{"formula": "bare TiN(100) vs. a-Al2O3, σ(OH) = 7.2 nm⁻²", "case": "initial uptake of bis(cyclopentadienyl)dihydridomolybdenum after the inhibitor acetic acid (100 Pa; a full layer wherever it stays), partial pressure of the precursor: 10 Pa", "xc": "transition-state theory on r2SCAN+rVV10 (no better than guessing on published processes)", "remark": "this method missed its lab check on sticking probabilities; first steps on ideal surfaces, not a film's selectivity; one patch of a glass that a learned potential made; the slab has a lower form; this approach missed its lab check on selectivity; uptake on Al2O3 is rough; uptake on TiN(100) is rough", "log₁₀ of the uptake selectivity ratio, TiN(100) over Al2O3, at 150 °C": 1.5}